DFT results

When Bi2RuO6 (C2/c) is calculated with r²SCAN, the formation energy is -1.16 eV/atom. When YMnO4 (I41/amd) is calculated with r²SCAN, the shear modulus is 51 GPa and the Young's modulus E is 136 GPa.